Calculated properties

Ca2Au3Sn2 (C2/m) by N12 -> density of states within about 0.4 eV of the Fermi level 0.335 states/eV per atom
In4Ga2ScAlO12 (P1) by mBJ -> electron effective mass 0.36 electron masses
Cl3CrRb (P-1, #2) by GAM (remark: not the ground state; doubtful) -> calculated widest gap near the Fermi level 1.315 eV
AlP3 (R-3m, #166) by LDA (remark: doubtful: it includes the strain energy of another functional's geometry) -> formation energy -0.26 eV per atom
HgZn2Te3 (Imm2), (010) surface, 6.6 Å film by r²SCAN -> electron affinity 3.72 eV
Au2KNaSe2 (Amm2, #38), neutral antisite Se on the Au sublattice, 24-atom simulation cell by HSE (remark: doubtful) -> net spin moment of the cell 0.250 μB, largest spin moment on one atom 0.070 μB
MnRh3Sc2 (P-3m1, #164), (10-10) slab, 11.5 Å slab by HSE -> magnetic moment 0.83 μB per atom
Bi2Ca3Pd4 (C2/m, #12), (001) slab, 8.9 Å slab by HSEsol+SOC -> calculated band gap 0.00 eV
Cl6ReTl2 (Fm-3m, #225), (111) slab, 5.6 Å slab by PBEsol+SOC (remark: not the ground state) -> electron affinity 4.90 eV
AlGaIn6Sb8 (Amm2, #38) by r²SCAN -> formation energy -0.24 eV per atom
Mo2Nb4W3 (P-3m1, #164) by HSE -> density of states within about 0.2 eV of the Fermi level 0.458 states/eV per atom
GaMg2N4P (Pmn21, #31) by r²SCAN -> formation energy -0.97 eV per atom